- Al1 I4 Na1 [Pnma, no. 62]: HSE06 theoretical lowest direct bandgap 4.51 eV, theoretical fundamental gap including spin–orbit effects 4.28 eV
- As5 La6 Se1(131) surface [C2/m, no. 12]: PBEsol surface energy per unit area 0.66 J/m²
- CuNbO3 [C2/m], (110) surface: r2SCAN (remark: on (110), next to Cu and O) dissociation barrier of adsorbed H2 (r2SCAN) 0.89 eV, r2SCAN E_act for surface dissociation of H2 (gas-phase initial state) 0.822 eV, dissociative chemisorption energy of H2 with fragments on neighbouring sites at the r²SCAN level 0.67 eV, H2 dissociation TS energy (r2SCAN) 0.82 eV
- B1 Ca1 O4 Y1(210) surface [Pnma, no. 62]: r2SCAN+rVV10 surface energy per unit area 0.88 J/m²
- Y1 Zn3(001) surface [Pnma, no. 62]: RPBE OH adsorption energy (RPBE) -1.50 eV, RPBE ΔE_ads(*Cl) -2.27 eV, RPBE adsorption energy difference ΔE_Cl − ΔE_OH -0.774 eV
- Ge1 O4 Zr1 [I4_1/amd, no. 141]: r2SCAN formation enthalpy -2.78 eV/atom
- Al1 C2 Hf4 [Cmcm, no. 63]: r2SCAN mean atomic volume 15.9 Å^3/atom
- Al1 Cu3 Se4(102) surface [I-42m, no. 121]: r2SCAN+rVV10 workfunction 5.67 eV
- HoHfN2 [P4/mmm]: r2SCAN equilibrium crystal shape (ECS) elongation 1.1, flatness of the equilibrium crystal habit 1, fraction of the Wulff shape covered by the predominant {hkl} family 69 %, weighted surface energy of the Wulff shape 1.34 J/m², formation energy of a 5-nanometer particle -1.781 eV/atom, area fraction of {001} facets in the Wulff shape 31.3 %
- LaGeBO5 [P31]: PBEsol, at the ground state's structure estimated E_C − E_5d(Ce³⁺) -0.26 eV
- Ga1 Se2 [P-1, no. 2]: r2SCAN density 4.62 g cm⁻³, E_hull (compound itself excluded from the hull) 83 meV per atom, cohesion energy 3.13 eV/atom
- Cr8 Ru1 [I4/mmm, no. 139]: r2SCAN density 7.34 g cm⁻³, E_hull (compound itself excluded from the hull) 49 meV per atom, cohesion energy 3.75 eV/atom, DOS(E_F) 0.26 per eV per atom
- ScMoB4 [Immm]: r2SCAN mean atomic volume 9.1 Å^3/atom
- Y4Co4Ga [C2/m]: r2SCAN mean formation energy of a set of vacancies 1.75 eV
- Ca8Mg8ZrO4(AsO4)7F8 [C2], (100) surface: r2SCAN surface energy per unit area 1.05 J/m²
- La1 O4 V1(118) surface [I4_1/a, no. 88]: r2SCAN (remark: perhaps lowered by a distortion) surface energy per unit area 0.83 J/m²